r2SCAN+rVV10 predicts that an inhibitor layer of butanethiol (bound by BuSH + NH2* → C4H9S* + NH3) on amine-functionalized monoclinic HfO2(001) bearing 3.8 bridging NH2 and 3.8 bridging OH groups per square nanometer (0.9 molecules per nm² in a 1.06 nm² surface cell) (remark: the slab has a lower form) has a fractional surface coverage by the molecules' van der Waals spheres of 0.31, a D_max of the openings in the layer of 6.7 Å and a ⟨z_top⟩ of the adsorbed molecules relative to the surface of 3.8 Å.

r2SCAN+rVV10 predicts that an inhibitor layer of (dimethylamino)dimethyl(3,3,3-trifluoropropyl)silane (bound by SiMe2(C2H4CF3)(NMe2) + H* → SiC5H10F3* + C2H7N) on amorphous SiO2 with 4.1 OH per nm² (1.45 nm² cell, 0.7 molecules per nm²) (remark: one patch of a glass that a learned potential made; the slab has a lower form) has a fractional surface coverage by the molecules' van der Waals spheres of 0.30, a D_max of the openings in the layer of 7.9 Å and a ⟨z_top⟩ of the adsorbed molecules relative to the surface of 3.7 Å.

r2SCAN+rVV10 gives an inhibitor layer of pentanenitrile (bound by BuCN → C5H8N* + ½ H2) on bare molybdenum(110) (0.7 molecules per nm² in a 1.54 nm² surface cell) a fractional surface coverage by the molecules' van der Waals spheres of 0.22, a D_max of the openings in the layer of 8.3 Å and a ⟨z_top⟩ of the adsorbed molecules relative to the surface of 4.0 Å.

r2SCAN+rVV10 predicts that an inhibitor layer of methanethiol (bound by MeSH + NH2* → CH3S* + NH3) on amorphous Si3N4 with 4.3 NH2 and 4.3 NH per nm² (1.16 nm² cell, 0.9 molecules per nm²) (remark: one patch of a glass that a learned potential made; the slab has a lower form; this layer may not form) has a fractional surface coverage by the molecules' van der Waals spheres of 0.16, a D_max of the openings in the layer of 9.6 Å and a ⟨z_top⟩ of the adsorbed molecules relative to the surface of 1.5 Å.